Computed values

Crystal; Space group; Case; Method; Remark; Result
monoclinic MoO4Zn; -; rhenium substituting for zinc, 1 in 4; hybrid DFT (HSE06); doubtful: differences from other cells or methods may come from unequal k-meshes, smearings or other settings; maximum local spin moment 1.548 μ_B
FeO6RuSr; P312, #149; -; hybrid DFT (HSE06); -; maximum local spin moment 2.725 μ_B
ScCu2InO4; R-3m; neutral Cu-on-Sc antisite, 32-atom cell; LAK; -; maximum local spin moment 0.814 μ_B
GeNiO3; R-3, #148; (0001) surface, 13.6 Å film; DFT (r2SCAN); -; maximum local spin moment 1.682 μ_B
BaNiO6SrU; F-43m, #216; -; PBEsol+SOC; -; "maximum local spin moment 1.433 μ_B; maximum on-site orbital magnetic moment (absolute value) 0.188 μ_B"
AuCuF5; C2/c, #15; -; r2SCAN+rVV10; -; maximum local spin moment 0.772 μ_B
La2NiPtO6; P21/c; -; DFT (r2SCAN); -; maximum local spin moment 1.619 μ_B
O5Ta2; Cmmm, #65; sodium substituting for tantalum, 1 in 8; r2SCAN+D3(BJ); -; maximum local spin moment 0.743 μ_B
FeIK2O6; Fm-3m, #225; -; PBEsol+SOC; not the ground state; "maximum local spin moment 3.891 μ_B; maximum on-site orbital magnetic moment (absolute value) 0.024 μ_B"
Ba2O9V3; P21, #4; chromium substituting for vanadium (site 3 of 3), 1 in 6; DFT (PBEsol); doubtful: differences from other cells or methods may come from unequal k-meshes, smearings or other settings; maximum local spin moment 2.139 μ_B
Ca4FeO5; I4/m, #87; (100) surface, 14.7 Å film; DFT (r2SCAN); -; maximum local spin moment 3.503 μ_B
AgCrP2S6; P2/c; -; DFT (r2SCAN); not the ground state; maximum local spin moment 2.888 μ_B
Rb2MnI6; Fm-3m; -; mTASK; -; maximum local spin moment 4.030 μ_B
N4NbTa2V; P-6m2, #187; (11-20) surface, 5.8 Å film; r2SCAN+rVV10; -; maximum local spin moment 1.120 μ_B
Hf2Se8VZr; P2/m, #10; -; HSE06+D3(BJ); -; maximum local spin moment 1.799 μ_B
AsCrTe; Pca21, #29; (100) surface, 9.4 Å film; DFT (LDA); -; maximum local spin moment 3.507 μ_B
InNp2Pd2; P4/mbm, #127; -; rVV10; not the ground state; maximum local spin moment 3.392 μ_B
CrO4U; P21/c, #14; (001) surface, 10.7 Å film; DFT (r2SCAN); doubtful; maximum local spin moment 2.839 μ_B
SrMn2F6; C2/m; -; DFT (r2SCAN); not the ground state; maximum local spin moment 4.367 μ_B
CeLi3Sb2; P-3m1, #164; -; DFT (r2SCAN); -; maximum local spin moment 1.043 μ_B
Ba6Ni5O15; R32, #155; -; DFT (r2SCAN); -; maximum local spin moment 1.642 μ_B
ClO3SeSm; Pnma, #62; -; hybrid DFT (HSE06); -; maximum local spin moment 4.873 μ_B
F2NpO2; R-3m, #166; ultrathin sheet, 2 layers; r2SCAN+D3(BJ); -; maximum local spin moment 0.750 μ_B
FeO6RuSr2; C2/m, #12; -; DFT (r2SCAN); -; maximum local spin moment 3.993 μ_B